## low-density amorphous InGaZnO<sub>4</sub> (5.24 g/cm³), O atom (bonded to 2 Ga and 1 Zn; 3.14 Å from the defect) at an O vacancy holding one H (charge -1; as H on metal; the missing O was bonded to 2 In, 1 Ga and 1 Zn; nearest metals Zn at 1.8 Å, Ga at 1.9 Å, In at 2.0 Å, In at 2.6 Å and In at 3.8 Å)
r2SCAN results
remark: not checked against measurements; a learned potential made the glass; it may ionize in a larger cell; metals trap two of the electrons, and in HSE06 such forms are almost never as stable as charge +1; without the cell's charged background, about 0.2 eV higher per unit of positive charge; with the core hole its sign may differ
O 1s XPS binding energy shift (initial-state approximation) referenced to the mean of all O sites in the defect-free film: -0.01 eV
initial-state O 1s core-level shift (CLS) from the same atom's binding energy in the pristine structure: -0.19 eV